Calculated properties

adsorbed In monomer at a type-B step (triangular microfacet) on Hf(0001) by transition-state theory on PBEsol (remark: the same calculation in r2SCAN+rVV10 missed its lab check on barriers) -> terrace diffusion hop rate per path at 25 °C 9.4e+08 s⁻¹, terrace diffusion hop rate per path at 100 °C 4.6e+09 s⁻¹, terrace diffusion hop rate per path at 250 °C 2.8e+10 s⁻¹, terrace diffusion hop rate per path at 400 °C 7.5e+10 s⁻¹
amorphous GaZnO_x (Ga/Zn = 1/1), O atom (bonded to 2 Ga and 1 Zn; 3.69 Å from the defect) at an O vacancy (charge +2; the missing O was bonded to 2 Ga and 1 Zn; nearest metals Ga at 2.0 Å, Ga at 2.1 Å, Zn at 2.1 Å, Ga at 2.2 Å and Ga at 3.2 Å) by HSE06 on r2SCAN geometries (remark: such values missed their lab check; a learned potential made the glass; includes a lasting rearrangement of the glass) -> NQCC C_Q for ¹⁷O 6.16 MHz
O vacancy near the interfaces of HfO2 over SiO2 on Si(001), 1.7 Å into the amorphous SiO2 from interface 3, the second interface of SiO2 with HfO2, at a site bonded to 2 Si, Fermi level at the VBM of Si, against O2 molecules by r2SCAN meta-GGA (remark: one site in one model; not checked against measurements) -> formation energy of the +1 charge state 7.15 eV, formation energy of the 0 charge state 5.91 eV
polar Pca2_1 ZrO2(001) slab between the Ti faces of two TiN(111) electrodes shorted together, 8 cation planes thick, rock-salt TiN strained to fit the film, abrupt single-domain model, polarization counted from cubic fluorite, with 1/2 N added for each outermost cation at its top interface, polarized toward the top interface, at the interface that the polarization points toward by r2SCAN+rVV10 (remark: not checked against measurements; the film reconstructed here) -> areal density of Zr(film)–Ti(electrode) contacts 22.5 per nm², length of the shortest contact between zirconium in the film and titanium in the electrode 2.87 Å, mean contact distance d(Zr_film–Ti_electrode) 3.28 Å
O-transfer channel of the gas-phase Co(CH2CHCH2)(CO)2 + N2O reaction leading to CoO(CH2CHCH2)(CO)2 + N2 by PW6B95-D3(BJ)//ωB97X-D3(BJ) (ωB97X-V for some structures) (remark: the same calculation in ωB97M-V missed its lab check on activation energies; spin-contaminated; a far lower saddle may exist) -> Δ‡H at 298 K (singlet PES, referenced to separated reactants) 122.5 kJ mol⁻¹
β-silicon nitride, B_Si-V_N complex, 3-coordinate N site, mean N–Si bond length 1.73 Å, spin-only moments 0 μB (charge 0) and 1 μB (charge -1) by r2SCAN meta-GGA (remark: one charge is never the lowest (negative U); such values missed their lab check) -> emission linewidth at 0 K for hole capture by the -1 charge state 0.54 eV
organosilicate glass (SiCOH) with CH3/Si = 1 (Si22C22O33H66 model), reaction Si-CH3 + CH3OH → Si-OCH3 + CH4 of one molecule with one Si-CH3 bond, unreacted host alone, ahead of attack on Si (linked to 3 O, 1 C) with C leaving (linked to 3 H, 1 Si, at 110°/111°/112° to the bond), for one representative linkage of 1.84 Å by r2SCAN+rVV10 (remark: the glass is a bond-switching model) -> net atomic charge on the attacked Si (Bader) 3.16 e, net Bader charge on the departing C -0.74 e
amorphous phase of In-Ga-Zn-O with 1:3:6 cation stoichiometry, O atom (bonded to 2 Ga and 1 Zn; 3.64 Å from the defect) at interstitial H (charge +1; as a hydroxyl; nearest metals Ga at 2.2 Å, Zn at 2.3 Å, Zn at 2.3 Å, Zn at 2.7 Å and Zn at 2.8 Å) by r2SCAN meta-GGA (remark: not checked against measurements; a learned potential made the glass; includes a lasting rearrangement of the glass; without the cell's charged background, about 0.2 eV higher per unit of positive charge; with the core hole its sign may differ) -> initial-state chemical shift of the O 1s binding energy from its mean in the defect-free film 0.18 eV, initial-state O 1s core-level shift (CLS) from the same atom's binding energy in the pristine structure 0.57 eV